* Rb2PoBr2Cl4 (space group I4/m): r2SCAN+rVV10 shifted to the HSE06 gap energy at which direct absorption first reaches 1 per micrometre 4.00 eV, calculated onset–gap separation (E_onset − E_gap) 0.35 eV, energy at which direct absorption first reaches 10 per micrometre 4.05 eV, α_direct at λ = 589 nm 0.00 per μm, ideal solar cell efficiency for a 0.5 μm thick absorber with direct absorption only 0.0 %
* Ti6O11(OH)2 (space group C2/m): r2SCAN shifted to the HSE06 gap energy at which direct absorption first reaches 1 per micrometre 4.63 eV, calculated onset–gap separation (E_onset − E_gap) 0.02 eV, energy at which direct absorption first reaches 10 per micrometre 4.67 eV, α_direct at λ = 589 nm 0.00 per μm, ideal solar cell efficiency for a 0.5 μm thick absorber with direct absorption only 0.0 %
* Pb9(ClO4)2F16 (space group R-3): r2SCAN+rVV10 shifted to the HSE06 gap energy at which direct absorption first reaches 1 per micrometre 6.19 eV, calculated onset–gap separation (E_onset − E_gap) 0.08 eV, energy at which direct absorption first reaches 10 per micrometre 6.34 eV, α_direct at λ = 589 nm 0.00 per μm, ideal solar cell efficiency for a 0.5 μm thick absorber with direct absorption only 0.0 %
* C9H12CuN4O4 (space group P-1): r2SCAN+rVV10 shifted to the HSE06 gap energy at which direct absorption first reaches 1 per micrometre 3.95 eV, calculated onset–gap separation (E_onset − E_gap) 0.00 eV, energy at which direct absorption first reaches 10 per micrometre 3.95 eV, α_direct at λ = 589 nm 0.00 per μm, ideal solar cell efficiency for a 0.5 μm thick absorber with direct absorption only 0.0 %
* Na2SrPbF6 (space group R3): r2SCAN shifted to the HSE06 gap energy at which direct absorption first reaches 1 per micrometre 6.19 eV, calculated onset–gap separation (E_onset − E_gap) 0.03 eV, energy at which direct absorption first reaches 10 per micrometre 6.58 eV, α_direct at λ = 589 nm 0.00 per μm, ideal solar cell efficiency for a 0.5 μm thick absorber with direct absorption only 0.0 %
* K4RaU3O12 (space group R-3m): r2SCAN shifted to the HSE06 gap energy at which direct absorption first reaches 1 per micrometre 4.29 eV, calculated onset–gap separation (E_onset − E_gap) 0.28 eV, energy at which direct absorption first reaches 10 per micrometre 4.46 eV, α_direct at λ = 589 nm 0.00 per μm, ideal solar cell efficiency for a 0.5 μm thick absorber with direct absorption only 0.0 %
* CsRb(NH2)2 (space group Pm): r2SCAN+rVV10 shifted to the HSE06 gap energy at which direct absorption first reaches 1 per micrometre 3.65 eV, calculated onset–gap separation (E_onset − E_gap) 0.24 eV, energy at which direct absorption first reaches 10 per micrometre 5.23 eV, α_direct at λ = 589 nm 0.00 per μm, ideal solar cell efficiency for a 0.5 μm thick absorber with direct absorption only 0.9 %
* Cs3SrAg2(SCN)7 (space group I-42m): r2SCAN shifted to the HSE06 gap energy at which direct absorption first reaches 1 per micrometre 4.58 eV, calculated onset–gap separation (E_onset − E_gap) 0.06 eV, energy at which direct absorption first reaches 10 per micrometre 4.90 eV, α_direct at λ = 589 nm 0.00 per μm, ideal solar cell efficiency for a 0.5 μm thick absorber with direct absorption only 0.0 %
* BaLa2O4 (space group Pnma): r2SCAN shifted to the HSE06 gap energy at which direct absorption first reaches 1 per micrometre 5.01 eV, calculated onset–gap separation (E_onset − E_gap) 0.47 eV, energy at which direct absorption first reaches 10 per micrometre 5.65 eV, α_direct at λ = 589 nm 0.00 per μm, ideal solar cell efficiency for a 0.5 μm thick absorber with direct absorption only 0.0 %
* NdGaO3 (space group Pnma): r2SCAN shifted to the HSE06 gap (remark: 4f levels left out) energy at which direct absorption first reaches 1 per micrometre 5.71 eV, calculated onset–gap separation (E_onset − E_gap) 0.11 eV, energy at which direct absorption first reaches 10 per micrometre 6.25 eV, α_direct at λ = 589 nm 0.00 per μm, ideal solar cell efficiency for a 0.5 μm thick absorber with direct absorption only 0.0 %
* Pb4CmF11 (space group R3m): r2SCAN shifted to the HSE06 gap energy at which direct absorption first reaches 1 per micrometre 6.03 eV, calculated onset–gap separation (E_onset − E_gap) 0.21 eV, energy at which direct absorption first reaches 10 per micrometre 6.22 eV, α_direct at λ = 589 nm 0.00 per μm, ideal solar cell efficiency for a 0.5 μm thick absorber with direct absorption only 0.0 %
* tetragonal Ruddlesden-Popper Sr3Hf2O7 (space group I4/mmm): r2SCAN shifted to the HSE06 gap energy at which direct absorption first reaches 1 per micrometre 5.97 eV, calculated onset–gap separation (E_onset − E_gap) 0.70 eV, energy at which direct absorption first reaches 10 per micrometre 6.18 eV, α_direct at λ = 589 nm 0.00 per μm, ideal solar cell efficiency for a 0.5 μm thick absorber with direct absorption only 0.0 %
* CsNaGa2H8 (space group R-3): r2SCAN shifted to the HSE06 gap energy at which direct absorption first reaches 1 per micrometre 6.44 eV, calculated onset–gap separation (E_onset − E_gap) 0.21 eV, energy at which direct absorption first reaches 10 per micrometre 6.61 eV, α_direct at λ = 589 nm 0.00 per μm, ideal solar cell efficiency for a 0.5 μm thick absorber with direct absorption only 0.0 %
* C18H14FNO2 (space group P-1): r2SCAN+rVV10 shifted to the HSE06 gap energy at which direct absorption first reaches 1 per micrometre 3.59 eV, calculated onset–gap separation (E_onset − E_gap) 0.04 eV, energy at which direct absorption first reaches 10 per micrometre 3.72 eV, α_direct at λ = 589 nm 0.00 per μm, ideal solar cell efficiency for a 0.5 μm thick absorber with direct absorption only 0.9 %
* BiInCl6 (space group C2): r2SCAN+rVV10 shifted to the HSE06 gap energy at which direct absorption first reaches 1 per micrometre 4.73 eV, calculated onset–gap separation (E_onset − E_gap) 0.15 eV, energy at which direct absorption first reaches 10 per micrometre 4.89 eV, α_direct at λ = 589 nm 0.00 per μm, ideal solar cell efficiency for a 0.5 μm thick absorber with direct absorption only 0.0 %
* Pr2(CN2)3 (space group C2/m): r2SCAN shifted to the HSE06 gap (remark: 4f levels left out) energy at which direct absorption first reaches 1 per micrometre 3.67 eV, calculated onset–gap separation (E_onset − E_gap) 0.11 eV, energy at which direct absorption first reaches 10 per micrometre 4.54 eV, α_direct at λ = 589 nm 0.00 per μm, ideal solar cell efficiency for a 0.5 μm thick absorber with direct absorption only 0.6 %
* C9H16O5Si2 (space group C2/c): r2SCAN+rVV10 shifted to the HSE06 gap energy at which direct absorption first reaches 1 per micrometre 7.50 eV, calculated onset–gap separation (E_onset − E_gap) 0.06 eV, energy at which direct absorption first reaches 10 per micrometre 7.80 eV, α_direct at λ = 589 nm 0.00 per μm, ideal solar cell efficiency for a 0.5 μm thick absorber with direct absorption only 0.0 %
* Cs2CaNb2O7 (space group I4/mmm): r2SCAN shifted to the HSE06 gap energy at which direct absorption first reaches 1 per micrometre 4.09 eV, calculated onset–gap separation (E_onset − E_gap) 1.20 eV, energy at which direct absorption first reaches 10 per micrometre 4.73 eV, α_direct at λ = 589 nm 0.00 per μm, ideal solar cell efficiency for a 0.5 μm thick absorber with direct absorption only 0.0 %
* C19H14N2O3 (space group P-1): r2SCAN+rVV10 shifted to the HSE06 gap energy at which direct absorption first reaches 1 per micrometre 3.74 eV, calculated onset–gap separation (E_onset − E_gap) 0.03 eV, energy at which direct absorption first reaches 10 per micrometre 3.80 eV, α_direct at λ = 589 nm 0.00 per μm, ideal solar cell efficiency for a 0.5 μm thick absorber with direct absorption only 0.4 %
* Ca2InCl5 (space group Cmcm): r2SCAN+rVV10 shifted to the HSE06 gap energy at which direct absorption first reaches 1 per micrometre 4.83 eV, calculated onset–gap separation (E_onset − E_gap) 0.44 eV, energy at which direct absorption first reaches 10 per micrometre 4.89 eV, α_direct at λ = 589 nm 0.00 per μm, ideal solar cell efficiency for a 0.5 μm thick absorber with direct absorption only 0.0 %
* NaScSnCl6 (space group P-31c): r2SCAN+rVV10 shifted to the HSE06 gap energy at which direct absorption first reaches 1 per micrometre 3.83 eV, calculated onset–gap separation (E_onset − E_gap) 0.30 eV, energy at which direct absorption first reaches 10 per micrometre 4.09 eV, α_direct at λ = 589 nm 0.00 per μm, ideal solar cell efficiency for a 0.5 μm thick absorber with direct absorption only 0.2 %
* Na2Li2MnO4 (space group C2/m): r2SCAN+U shifted to the HSE06 gap energy at which direct absorption first reaches 1 per micrometre 3.36 eV, calculated onset–gap separation (E_onset − E_gap) 0.46 eV, energy at which direct absorption first reaches 10 per micrometre 3.78 eV, α_direct at λ = 589 nm 0.00 per μm, ideal solar cell efficiency for a 0.5 μm thick absorber with direct absorption only 1.6 %
* C18H16Cl2N4Pd (space group P-1): r2SCAN+rVV10 shifted to the HSE06 gap energy at which direct absorption first reaches 1 per micrometre 4.42 eV, calculated onset–gap separation (E_onset − E_gap) 0.34 eV, energy at which direct absorption first reaches 10 per micrometre 4.67 eV, α_direct at λ = 589 nm 0.00 per μm, ideal solar cell efficiency for a 0.5 μm thick absorber with direct absorption only 0.0 %
* K2ReF8 (space group Pnma): r2SCAN shifted to the HSE06 gap energy at which direct absorption first reaches 1 per micrometre 5.66 eV, calculated onset–gap separation (E_onset − E_gap) 2.41 eV, energy at which direct absorption first reaches 10 per micrometre 7.08 eV, α_direct at λ = 589 nm 0.00 per μm, ideal solar cell efficiency for a 0.5 μm thick absorber with direct absorption only 0.0 %